First-principles data

[transition-state theory on rev-vdW-DF2//r2SCAN+rVV10] methylated amorphous SiO2 (a model of SiOCH), with 2.8 Si-CH3 and 1.4 OH per nm², reaction O-H* + MoO2Cl2 → O-MoO2Cl* + HCl at a full inhibitor layer of acetic acid (bound by AcOH + OH* → C2H3O2* + H2O; 0.7 per nm²), 1.45 nm² cell, gas at 10 Pa (remark: not checked against measurements; one patch of a glass that a learned potential made; the slab may have a lower form; with estimated vibrations): Arrhenius E_a of the reaction from the adsorbed state at 400 °C = 1.03 eV, lg(k/s⁻¹) for the reaction starting from the adsorbed state, 400 °C = 4.8, log10 k_r (reverse reaction, k_r in s⁻¹) at 400 °C = 8.6, Arrhenius desorption energy E_des of the gaseous product, T = 400 °C = 0.24 eV, log10 k in s⁻¹ for the product desorption step at 400 °C = 13.1, log10 of the reactive sticking probability at 400 °C = -9.4